{"formula": "Pt8Ni", "sg": "I4/mmm", "xc": "PBEsol", "atomic volume [Å³/atom]": 14.6}